Calculated properties

## InBiO4 in Cmmm, +0.75% biaxial strain in the (001) plane
SevenNet-l3i5 (machine-learned potential) results
strain energy per atom: 0.941 meV/atom
average in-plane stress (tensile positive): 1.429 GPa

## AlB7N8 in P3m1, -1% (0001) biaxial strain
RS-DDH results
computed bandgap energy: 4.72 eV

## MoVP in P-62m
PBEsol+SOC results
computed bandgap energy: 0.00 eV

## 1T-MnSe2
r²SCAN+rVV10 results
remark: without LO-TO splitting
highest phonon wavenumber at q = 0 (without LO–TO splitting): 293 cm-1

## InGa3Al2P6 in P3m1
WC results
hole effective mass mh* harmonically averaged over directions: 0.323 mₑ

## Zn4S3Te in R3m
HSE06 results
ΔEf: -0.83 eV atom⁻¹

## Ge5SSeTe3 in R3m
PBEsol results
remark: doubtful: two programs disagree under PBEsol
atomic volume: 30.9 Å^3/atom

## CdZn5S4Se2 in P3m1, under +3.38% shear between [11-20] and [1-100]
PET-MAD-S 1.6 (machine-learned potential) results
strain energy per atom: 2.083 meV/atom
τ: 0.933 GPa

## CdB2SiO6 in R-3
revPBE0 results
computed Eg (direct): 7.061 eV
Hill shear modulus: 79.82 GPa
polycrystalline Young's modulus (Hill): 206.3 GPa
elastic stiffness constant C11: 405.4 GPa
elastic stiffness constant C12: 123.5 GPa
elastic stiffness constant C13: 88.64 GPa

## MgGaAlSeSTe2 in P1, +1% biaxial strain in the (010) plane
HSE06 results
computed Eg (direct): 2.764 eV

## BaAl2H2 in P-3m1, at the lattice parameters of BaGa2H2
r2SCAN results
product of resistivity and electron mean free path along the c direction: 130.7 10⁻¹⁶ Ω m²

## Ta4Cr3 in P6/mmm, +3.6% [0001] uniaxial strain, lateral dimensions fixed
r2SCAN results
lowest q = 0 optical phonon frequency ν_opt (minus sign if imaginary): 99.52 cm-1

## ScZrSnN in P-3m1
HSE06 results
ΔEf: -1.29 eV atom⁻¹

## Ge5Si3 in Pm, +3.6% (001) biaxial strain
PBEsol results
atomic volume: 22.8 Å^3/atom

## CsSnH2Br in Cm
PBEsol results
ΔEf: -0.52 eV atom⁻¹

## InGa2Sb3 in Cmc21
PET-MAD-S 1.6 (machine-learned potential) results
compression modulus: 46 GPa

## MgIn2Te4 in P-42m
LDA results
ΔEf: -0.43 eV atom⁻¹

## La4SiSeS2 in P2/m
MS-PBEl results
remark: doubtful: it includes the strain energy of another functional's geometry
ΔEf: -1.80 eV atom⁻¹

## HfNbCr4 in F-43m, +1.5% (110) biaxial strain
r2SCAN results
lowest q = 0 optical phonon frequency ν_opt (minus sign if imaginary): 169.1 cm-1

## ZnSnF6 in R-3, +1.5% (0001) biaxial strain
PBEsol results
remark: without LO-TO splitting
highest phonon wavenumber at q = 0 (without LO–TO splitting): 598 cm-1

## Sc2MnIr2Sn in P-3m1
r²SCAN+rVV10 results
DOS within ~0.2 eV of EF: 0.348 states/eV per atom
spin polarisation in the vicinity of the Fermi level: 26.38 %
highest spin magnetic moment among all atomic sites: 4.095 μ_B

## SrLaO4 in Cm, +2.25% biaxial strain parallel to (100), zero out-of-plane strain
HSE06 results
lowest q = 0 optical phonon frequency ν_opt (minus sign if imaginary): -177.4 cm-1

## RhIr4Al5 in P4/mmm
PBEsol results
atomic volume: 13.3 Å^3/atom

## Cu3Si2 in R-3m
HSE06 results
DOS within ~0.2 eV of EF: 0.236 states/eV per atom